Mg at the Σ3 (112)[1-10] symmetric tilt grain boundary in fcc Rh, one solute atom per 0.71 nm²
functional: r2SCAN meta-GGA
remark: not checked against measurements
free-surface segregation energy from a substitutional site in bulk Rh (negative if bound) (solute at its most stable site on either fracture surface): -0.93 eV